| Formula | Theory | Remark | E(+/0) - E_VBM [eV] | Donor ionization energy (+/0) [eV] | (+1/0) charge transition level relative to the vacuum level [eV] | Acceptor ionization energy (0/−) [eV] | E_CBM - E(0/−) [eV] | (0/-1) charge transition level relative to the vacuum level [eV] |
|---|---|---|---|---|---|---|---|---|
| tin adatom on a single layer of SnO in vacuum, with no substrate | dielectric-dependent range-separated hybrid r²SCAN | such values missed their lab check | 2.67 | 2.95 | -4.38 | 3.72 | 1.90 | -3.34 |